First-principles data

tetragonal Sn2IrRhBa (space group I-4m2, #119) / HSE06 / stiffness matrix element C33: 81.15 GPa / stiffness matrix element C44: 47.95 GPa / νH: 0.244 / polycrystalline longitudinal sound velocity: 3.735 km/s / aggregate shear-wave velocity VS: 2.173 km/s / θD from the mean sound velocity: 249.2 K
rhombohedral Ru3Al3Ti2 (space group R-3m, #166) / r²SCAN / stiffness matrix element C33: 317.5 GPa / stiffness matrix element C44: 69.35 GPa / νH: 0.320 / polycrystalline longitudinal sound velocity: 6.221 km/s / aggregate shear-wave velocity VS: 3.202 km/s / θD from the mean sound velocity: 435.9 K
tetragonal CuCoTa2 (space group I4/mmm, #139) / PBEsol / stiffness matrix element C33: 292.5 GPa / stiffness matrix element C44: 95.46 GPa / νH: 0.375
Cs2MnF4 (space group I4/mmm) / HSE06 (remark: not the ground state) / stiffness matrix element C33: 45.76 GPa / stiffness matrix element C44: 9.95 GPa / maximum spin magnetic moment on a single atom: 4.447 μ_B / νH: 0.302 / polycrystalline longitudinal sound velocity: 3.317 km/s / aggregate shear-wave velocity VS: 1.765 km/s
tetragonal Ni6GaZr (space group P4/mmm, #123) / HSE06 / stiffness matrix element C33: 266.7 GPa / stiffness matrix element C44: 112.4 GPa / νH: 0.317 / polycrystalline longitudinal sound velocity: 5.725 km/s / aggregate shear-wave velocity VS: 2.964 km/s / θD from the mean sound velocity: 432.4 K
Hf2N2Se (space group P63/mmc) / r²SCAN / stiffness matrix element C33: 283.3 GPa / stiffness matrix element C44: 81.99 GPa / νH: 0.301 / polycrystalline longitudinal sound velocity: 5.185 km/s / aggregate shear-wave velocity VS: 2.765 km/s / θD from the mean sound velocity: 374.5 K
rhombohedral IrAg2I6 (space group R-3, #148) / LDA / stiffness matrix element C33: 34.38 GPa / stiffness matrix element C44: 10.74 GPa / νH: 0.330
tetragonal CsHBr2 (space group I4/mcm, #140) / SG4 / stiffness matrix element C33: 13.06 GPa / stiffness matrix element C44: 4.04 GPa / νH: 0.282 / polycrystalline longitudinal sound velocity: 2.032 km/s / aggregate shear-wave velocity VS: 1.120 km/s / θD from the mean sound velocity: 113.7 K
Zn4S3Se (space group P-4m2) / r²SCAN / stiffness matrix element C33: 104.2 GPa / stiffness matrix element C44: 48.39 GPa / νH: 0.302 / polycrystalline longitudinal sound velocity: 5.229 km/s / aggregate shear-wave velocity VS: 2.785 km/s / θD from the mean sound velocity: 340.4 K
tetragonal Ta2Hf3C3N2 (space group I4/mmm, #139) / r²SCAN / stiffness matrix element C33: 572.7 GPa / stiffness matrix element C44: 167.9 GPa / νH: 0.227 / polycrystalline longitudinal sound velocity: 6.302 km/s / aggregate shear-wave velocity VS: 3.745 km/s / θD from the mean sound velocity: 545.5 K
CsAcSe2 (space group P63/mmc) / HSE06 / stiffness matrix element C33: 49.24 GPa / stiffness matrix element C44: 14.74 GPa / νH: 0.267 / polycrystalline longitudinal sound velocity: 3.072 km/s / aggregate shear-wave velocity VS: 1.731 km/s / θD from the mean sound velocity: 169.4 K
tetragonal LiMgRbTe2 (space group I-4m2, #119) / AM05 / stiffness matrix element C33: 27.81 GPa / stiffness matrix element C44: 5.17 GPa / νH: 0.274 / polycrystalline longitudinal sound velocity: 2.757 km/s / aggregate shear-wave velocity VS: 1.538 km/s / θD from the mean sound velocity: 160.3 K
tetragonal ordered Sn0.2Si0.8 (space group I41/amd, #141) / LDA / stiffness matrix element C33: 137.5 GPa / stiffness matrix element C44: 64.68 GPa / νH: 0.232 / empirically predicted hardness HV: 8.195 GPa / polycrystalline longitudinal sound velocity: 6.658 km/s / aggregate shear-wave velocity VS: 3.935 km/s
tetragonal RuNbN (space group P4/nmm, #129) / HSE06 / stiffness matrix element C33: 511.4 GPa / stiffness matrix element C44: 153.1 GPa / νH: 0.259 / polycrystalline longitudinal sound velocity: 7.545 km/s / aggregate shear-wave velocity VS: 4.303 km/s / θD from the mean sound velocity: 626.2 K
tetragonal La2SiO2 (space group I4/mmm, #139) / HSE06 / stiffness matrix element C33: 94.97 GPa / stiffness matrix element C44: 16.95 GPa / νH: 0.279 / polycrystalline longitudinal sound velocity: 4.465 km/s / aggregate shear-wave velocity VS: 2.473 km/s / θD from the mean sound velocity: 291.6 K
rhombohedral Sc2MgSiS6 (space group R-3, #148) / HSE06 / stiffness matrix element C33: 135.6 GPa / stiffness matrix element C44: 34.18 GPa / νH: 0.285 / polycrystalline longitudinal sound velocity: 6.435 km/s / aggregate shear-wave velocity VS: 3.529 km/s / θD from the mean sound velocity: 435.7 K
tetragonal Zn2Co4HfGe (space group P4/mmm, #123) / r²SCAN / stiffness matrix element C33: 239.4 GPa / stiffness matrix element C44: 111.2 GPa / νH: 0.306 / polycrystalline longitudinal sound velocity: 5.422 km/s / aggregate shear-wave velocity VS: 2.864 km/s / θD from the mean sound velocity: 413.4 K
SrNiCl6 (space group R-3) / HSE06 / stiffness matrix element C33: 44.56 GPa / stiffness matrix element C44: 13.42 GPa / νH: 0.316 / polycrystalline longitudinal sound velocity: 3.412 km/s / aggregate shear-wave velocity VS: 1.771 km/s / θD from the mean sound velocity: 201.7 K
Mg2Cd3S5 (space group I-4m2) / PBEsol / stiffness matrix element C33: 69.96 GPa / stiffness matrix element C44: 26.39 GPa / νH: 0.365 / polycrystalline longitudinal sound velocity: 4.674 km/s / aggregate shear-wave velocity VS: 2.155 km/s / θD from the mean sound velocity: 251.3 K
rhombohedral La2CaGeO6 (space group R-3, #148) / HSE06 / stiffness matrix element C33: 216.6 GPa / stiffness matrix element C44: 45.23 GPa / νH: 0.311 / polycrystalline longitudinal sound velocity: 5.703 km/s / aggregate shear-wave velocity VS: 2.986 km/s / θD from the mean sound velocity: 421.7 K
rhombohedral Pt7Nb6 (space group R-3m, #166) / PBEsol / stiffness matrix element C33: 452.1 GPa / stiffness matrix element C44: 43.61 GPa / νH: 0.341 / polycrystalline longitudinal sound velocity: 4.997 km/s / aggregate shear-wave velocity VS: 2.456 km/s / θD from the mean sound velocity: 323.4 K
tetragonal AuZrMg2 (space group I4/mmm, #139), at the lattice parameters of Mg2ZrCu / PBEsol / stiffness matrix element C33: 112.8 GPa / stiffness matrix element C44: 68.23 GPa / νH: 0.340 / polycrystalline longitudinal sound velocity: 4.469 km/s / aggregate shear-wave velocity VS: 2.198 km/s / θD from the mean sound velocity: 276.4 K
hexagonal CoTi3Hf3Sb2 (space group P-62m, #189), at the lattice parameters of Hf3Zr3CoSb2 / PBEsol / stiffness matrix element C33: 140.0 GPa / stiffness matrix element C44: 59.92 GPa / νH: 0.242 / polycrystalline longitudinal sound velocity: 4.228 km/s / aggregate shear-wave velocity VS: 2.466 km/s / θD from the mean sound velocity: 298.7 K
tetragonal InBa4 (space group I4/m, #87) / r²SCAN / stiffness matrix element C33: 26.99 GPa / stiffness matrix element C44: 8.92 GPa / νH: 0.260 / polycrystalline longitudinal sound velocity: 2.195 km/s / aggregate shear-wave velocity VS: 1.251 km/s / θD from the mean sound velocity: 109.1 K